{"compound": "surface reaction CH3CHCH2_ads → CH2CHCH2_ads + H_ads on Ir(211) with 3.7 × 10¹⁴ cm⁻² of preadsorbed O", "system": "1.09 nm² surface supercell", "method": "harmonic transition-state theory on r2SCAN+rVV10//rev-vdW-DF2", "remark": "the same calculation in rev-vdW-DF2 missed its lab check on clean surfaces' barriers; the barrier may be too high, as the path starts above the reactants' lowest state; any barrier to entering the layer is left out", "common logarithm of the reaction probability per surface collision from the gas phase at 300 °C, layer blocking not included": 0.0}
{"compound": "a-HfO2 with a surface OH coverage of 6.7 per nm²", "system": "reaction C6H11* + H2 → C6H12 + H* at a full inhibitor layer of 3-hexyne (bound by hexyne + H* → C6H11*; 2.5 per nm²), 1.19 nm² surface unit cell, gas-phase pressure of 10 Pa", "method": "transition-state theory on ωB97M-V//r2SCAN+rVV10", "remark": "r2SCAN+rVV10 missed its lab check on layers' densities and losses; a higher saddle may lie on the way; one patch of a glass that a learned potential made; with estimated vibrations", "log10 of the site-normalized net reaction rate in s⁻¹ at 150 °C, with competing channels neglected": -34.6, "log10 of the site-normalized net reaction rate in s⁻¹ at 250 °C, with competing channels neglected": -27.4, "log10 of the site-normalized net reaction rate in s⁻¹ at 350 °C, with competing channels neglected": -22.5, "log10 of the site-normalized net reaction rate in s⁻¹ at 450 °C, with competing channels neglected": -19.0}
{"compound": "amorphous In-Ga-Zn oxide (In:Ga:Zn = 2:1:2)", "system": "Ga atom (neighbours O at 1.82, 1.86, 1.94 and 2.20 Å; nearest metal Zn at 2.92 Å; 1.7 Å from the defect) at an O vacancy (charge +1; the missing O was bonded to 1 In and 2 Ga; nearest metals Ga at 1.7 Å, Ga at 1.9 Å, In at 2.6 Å, Ga at 3.1 Å and Zn at 3.4 Å)", "method": "LAK on r2SCAN geometries", "remark": "not checked against measurements; a learned potential made the glass; the isotropic part lacks core polarization; this form is never the stable one in HSE06", "a_iso for ⁶⁹Ga [MHz]": 819, "smallest-magnitude principal value of the ⁶⁹Ga hyperfine tensor [MHz]": 773, "principal ⁶⁹Ga hyperfine coupling constant of intermediate magnitude [MHz]": 775, "⁶⁹Ga hyperfine tensor eigenvalue of greatest magnitude [MHz]": 910}
{"compound": "gaseous MeNH2", "system": "name: methylamine", "method": "PBE0-D3(BJ)//ωB97X-D3(BJ)", "IP_vert [eV]": 9.53, "IP_ad [eV]": 8.78}